Calculations on γ-manganese monosulfide (at 1.5 GPa) with WC (remark: not the ground state; doubtful: differences from other cells or methods may come from unequal k-meshes, smearings or other settings) yield a net moment of 2.37 μB/atom.
Calculations on ZrFeOs2B2 (Cmmm) (120-degree spiral spin configuration) with HSE06 yield a net moment of 0.00 μB/atom.
With r2SCAN, we obtain for Co3Ni (P63/mmc) (uniaxial strain ∥ [1-100]: -0.8%) a net moment of 1.50 μB/atom.
With MS-B86bl, we obtain for Mn2Zn3Al3 (Pmmm) a net moment of 0.68 μB/atom.
Calculations on BaMnSb2 (P4/nmm) (at the lattice parameters of SrMnSb2) with LAK yield a net moment of 0.00 μB/atom.
With PBEsol, we obtain for HfVO4 (C2/m) a net moment of 0.17 μB/atom.
With r2SCAN-L, we obtain for Co4RuNiAl2 (Cmmm) a net moment of 0.63 μB/atom.
Calculations on FeTl12 (Im-3) with PBEsol yield a net moment of 0.21 μB/atom.
Calculations on FeCu12In3 (P4/mmm) (uniaxial strain ∥ [100]: +4.5%) with PBEsol yield a net moment of 0.16 μB/atom.
With PBEsol+SOC, we obtain for Co4LiIn3 (P4/mmm) a net moment of 0.19 μB/atom.
With HSEsol, we obtain for MnRuBr6 (C2/m) ((010) in-plane biaxial strain of -2.4%) a net moment of 0.87 μB/atom.
Calculations on BaFe2Si (P63/mmc) with LDA yield a net moment of 0.32 μB/atom.
With v2-sregTM, we obtain for vanadium(II) selenide (P63/mmc) ((10-10) in-plane biaxial strain of +2.4%) (remark: not the ground state) a net moment of 1.47 μB/atom.
With r2SCAN, we obtain for NiCo5Ge3 (P63/mcm) a net moment of 0.30 μB/atom.
With PBEsol, we obtain for SrCoInO6 (P-31c) (remark: doubtful: two programs disagree under PBEsol) a net moment of 0.44 μB/atom.
With r2SCAN-L, we obtain for Fe2Cu3Ge (P63/mmc) a net moment of 0.87 μB/atom.